Simulation summary

r2SCAN meta-GGA predicts that MoWSi3C5 (space group Cm) has an avg. distance from W to its 4 NNs of 2.054 angstrom and an avg. distance from Mo to its 4 NNs of 2.067 angstrom.